Formula & Space group & Case & Functional & Mean lattice thermal conductivity at 300 K by the Boltzmann equation in HSE06 [W/(m K)] & Lattice thermal conductivity in its worst direction at 300 K by the Boltzmann equation in HSE06 [W/(m K)] & Ratio of the best direction's lattice thermal conductivity to the worst's at 300 K by the Boltzmann equation in HSE06 & Mean width of the phonons, as a share of their frequency, at 300 K by the Boltzmann equation in HSE06 [%] & Mean lattice thermal conductivity in HSE06 at 300 K in grains of 20 nm [W/(m K)] \\
\hline
orthorhombic TiGe$_2$O$_6$ & No. 65 & temperature: 300, grain: 20 & Boltzmann equation in the hybrid HSE06 & 20.78 & 14.89 & 2.08 & 1.85 & 8.3 \\